The reaction SiHCl3(g) → SiHCl2* + Cl* (dissociative adsorption) at the two atoms of one dimer (bare Ge and bare Ge) on otherwise hydrogen-covered silicon (001)-(2×1) surface (2.36 nm² cell) was studied in transition-state theory on ωB97M-V//r2SCAN+rVV10 (remark: r2SCAN+rVV10 missed its lab check on barriers), where its base-10 logarithm of the rate constant (s⁻¹) at 800 °C, with the adsorbed state as the initial state equals 9.6 and its base-10 logarithm of the rate constant (s⁻¹) at 1000 °C, with the adsorbed state as the initial state equals 9.9. The etch step (*Si)2(*SiH)Si(OH) + H2O(g) + H2O(g) → (*Si)(*SiH)Si(OH)2 + *SiH + H2O(g) (H2O breaking the Si-Si back bond, with a second H2O as the proton's relay) on Si(100)-(2×1) with one OH and one H on each dimer, all OH on the same side of the dimer row (1.18 nm² cell) was studied in transition-state theory on rev-vdW-DF2//r2SCAN+rVV10 (remark: r2SCAN+rVV10 missed its lab check on barriers; a higher saddle may lie on the way), where its base-10 logarithm of the forward rate constant in s⁻¹ at 25 °C, with the adsorbed state as the initial state equals -14.7, its base-10 logarithm of the forward rate constant in s⁻¹ at 250 °C, with the adsorbed state as the initial state equals -3.4 and its base-10 logarithm of the forward rate constant in s⁻¹ at 600 °C, with the adsorbed state as the initial state equals 2.6.